First-principles data

1. clean Co(0001), Co atom (in C11H10Co2O5; bonded to 4 C, and to 4 Co of the surface) of the adsorbed product of the step CCTBA → CO* + C11H10Co2O5* (CCTBA dissociates at its Co-C bond), adsorption density 1.19 nm⁻²: r2SCAN ΔSCF on r2SCAN+rVV10 geometries (remark: not checked against measurements; the product may have lower forms; about the mean of a spin-split line; less sure for a transition metal in a compound) core-level Co 2p3/2 binding-energy shift (relative to Co bonded to 5 C and Co in gaseous CCTBA, after adding the adsorbate-free surface's work function) -2.88 eV, initial-state part of the Co 2p3/2 shift (relative to Co bonded to 5 C and Co in gaseous CCTBA, after adding the adsorbate-free surface's work function) -0.50 eV, final-state (screening) part of the Co 2p3/2 shift (relative to Co bonded to 5 C and Co in gaseous CCTBA, after adding the adsorbate-free surface's work function) -2.38 eV
2. pristine AlN(10-10), Co atom (in C12H10Co2O6; bonded to 6 C) of reacted dicobalt hexacarbonyl tert-butylacetylene (rearranged), adsorption density 0.59 nm⁻²: HSE06 ΔSCF on r2SCAN+rVV10 geometries (remark: not checked against measurements; other products may be lower; less sure, as electrons probably drifted into a level that the hole pulls down; less sure for a transition metal in a compound) core-level Co 2p3/2 binding-energy shift (relative to Co bonded to 5 C and Co in gaseous CCTBA) -0.50 eV
3. NH2/NH-terminated β-Si3N4(0001) with 6.0 NH2 nm⁻² and 6.0 NH nm⁻², Co atom (in a molecule with no bond to the surface; bonded to 5 C and Co; one of 2 alike) of intact adsorbed dicobalt hexacarbonyl tert-butylacetylene, adsorption density 0.67 nm⁻²: HSE06 ΔSCF on r2SCAN+rVV10 geometries (remark: not checked against measurements; less sure, as electrons probably drifted into a level that the hole pulls down; less sure for a transition metal in a compound) core-level Co 2p3/2 binding-energy shift (relative to Co bonded to 5 C and Co in gaseous CCTBA) -0.98 eV